Calculated properties

| crystal | symmetry | functional | bulk modulus B0 [GPa] |
|---|---|---|---|
| Cd3SSeTe | #156 | GGA-PBE | 43 |
| Al4Ir2NiRu | #166 | PET-OMat-S (machine-learned potential) | 201 |
| GePdPtSi | #31 | PET-MAD-S 1.6 (machine-learned potential) | 146 |
| Al2SSe | #187 | MACE-MPA-0+D3(BJ) (machine-learned potential) | 37 |
| GeSn3O8 | P2/m | GGA-PBEsol | 200 |
| H6HfTi3Zr2 | #6 | SevenNet-l3i5 (machine-learned potential) | 125 |
| Ge2Sb2Se5 | #164 | rVV10 | 43 |
| C5Hf4W | #71 | PET-MAD-S 1.6 (machine-learned potential) | 246 |
| O3SnZn | #12 | GGA-PBE | 118 |
| PaPt3 | #194 | GGA-PBEsol | 231 |
| NiCu2Al4 | R3m | EAM (force field) | 78 |
| zinc-blende SiGe | F-43m | GFN1-xTB (tight binding) | 76 |
| Co3Cu3Ni4 | #156 | EAM (force field) | 149 |
| MgS8Sc4Zn | #216 | MACE-MPA-0 (machine-learned potential) | 71 |
| NiCuAl2 | P4/mmm | PET-OMat-S (machine-learned potential) | 137 |
| AlGa6O12Sc | #1 | GGA-PBE | 149 |